Relaxed structures from a DFT study of a free-standing 0.66 nm thick (100) film of TaN (Fm-3m); 3 atomic layers

They can include metastable forms, forms that only their symmetry keeps from distorting, and reference structures, such as a clean host or a free molecule. Many lattices were held, and may come from another functional.

A film (3 N and 3 Ta atoms), relaxed in PBEsol:
6
Lattice="3.111 0 0 0 3.111 0 0 0 19.4" pbc="T T F"
N 1.556 1.556 7.375
Ta 0 0 7.632
N 0 0 9.7
Ta 1.556 1.556 9.7
Ta 0 0 11.768
N 1.556 1.556 12.025

A film (3 N and 3 Ta atoms), relaxed in r2SCAN:
6
Lattice="3.111 0 0 0 3.111 0 0 0 19.4" pbc="T T F"
N 1.556 1.556 7.346
Ta 0 0 7.615
N 0 0 9.7
Ta 1.556 1.556 9.7
Ta 0 0 11.785
N 1.556 1.556 12.054
